Calculated properties

Ru(C6H6)(chd) adsorbed on Al-terminated RuAl(100), chd: 1,3-cyclohexadiene by detailed balance with unit sticking on rev-vdW-DF2 (remark: this method missed its lab check on binding energies) -> base-10 logarithm of the desorption rate constant in s⁻¹ at 200 °C 11.1, base-10 logarithm of the desorption rate constant in s⁻¹ at 300 °C 12.2, base-10 logarithm of the desorption rate constant in s⁻¹ at 400 °C 12.8
monoclinic (P21/c) ZrO2 with Lu on 3.12% of the cation sites and Nb on 3.12% of the cation sites, stress-free, one quasi-random Zr30LuNbO64 cell by DFT-HSE06 (remark: not checked against measurements) -> theoretical bandgap energy (counting any defect levels) 4.6 eV